First-principles data

a search for surface states (r2SCAN+rVV10) predicts that monoclinic Mg2GaSbN4 (Pc) has a calculated band gap of the surface at the semilocal level of 1.79 eV. r2SCAN predicts that orthorhombic Sr3Au8Sn3 (Pnnm) has a heat of formation of -0.6 eV atom⁻¹. r2SCAN gives a neutral vacancy on the N sublattice in monoclinic MgZr5N6 (C2/m) a change in total supercell magnetisation on introducing a vacancy of 0.00 μ_B. r2SCAN gives tetragonal Fe4Ni15As (P4/mmm) a V/N of 11 Å3/atom. PBEsol gives orthorhombic YTa2N4 (Cmcm) a density of 10.47 g cm⁻³, an energy relative to the most stable decomposition products of -88 meV atom⁻¹ and a N(EF) of 0.17 per eV per atom. the study of doping limits (r2SCAN, against HSE06's band edges) predicts that Mg2ZnO3 (Immm) has a p-type Fermi-level pinning energy above the valence-band maximum of 0.29 eV and an n-type Fermi-level pinning position below the conduction band edge of 0.91 eV. the study of a defect in HSE06 (with r2SCAN+rVV10's lattice and size correction) predicts that a Se-on-Bi antisite defect in skippenite (Bi2TeSe2) has an EC − ED (HSE06) of 0.57 eV, a defect acceptor charge transition level (CTL) relative to EV from the HSE06 hybrid functional of 0.60 eV and a deepest defect energy level above the VBM or below the CBM, whichever is closer (DFT-HSE06) of 0.57 eV. r2SCAN gives the (310) surface of cubic BaAu4Sn12 (Im-3) a surface energy σ of 0.7 J/m². r2SCAN gives Ba2SrMoO6 (C2/m) a heat of formation of -2.9 eV atom⁻¹. the study of adsorption in HSE06 (starting from r2SCAN's structures) gives the (110) surface of tetragonal Ta4GaB (P4/mcc) an E_ads(H) from HSE06 of -1.091 eV. r2SCAN predicts that the (10-10) surface of hexagonal Sr3Cu8Sn4 (P63mc) has an electron work function of 2.4 eV. HSE06 gives orthorhombic CaBi4O9 (Cmc21) a calculated electronic band gap of 1.1 eV.